amorphous WO3 (a proxy for native W oxide) versus amorphous SiO2 at OH surface densities of 4.1 and 4.1 nm⁻² respectively, initial uptake of tricarbonyl(trimethylenemethane)ruthenium after the inhibitor (dimethylamino)trimethylsilane (100 Pa; a layer with a one-molecule gap in each cell wherever it stays), 10 Pa precursor partial pressure / transition-state theory on optB88-vdW//r2SCAN+rVV10 (no better than guessing on published processes) (remark: r2SCAN+rVV10 missed its lab check on sticking probabilities; first steps on ideal surfaces, not a film's selectivity; one patch of a glass that a learned potential made; the limits are for a further step that takes 1 s or no time; the reference surface relaxed to a lower form; the slab has a lower form; this approach missed its lab check on selectivity; uptake on SiO2 is rough; uptake on oxidised W is rough) / lower limit of log10 of the uptake rate on oxidized W over that on SiO2 at 250 °C: 2.4 / upper limit of log10 of the uptake rate on oxidised W over that on SiO2 at 250 °C: 4.5